β-Si3N4(10-10) with 4.5 NH2 and 4.5 NH per nm², etch step (*N)Si(OH)3 + H2O(g) + H2O(g) → *NH + H2O(g) + Si(OH)4(g) (H2O breaking the last Si-N back bond, with a second H2O as the proton's relay; once the site has reacted with 2 H2O; the site also has a dative bond to *NH2), 1.32 nm² cell by r2SCAN+rVV10 => length of the new N-H bond in the product 1.01 Å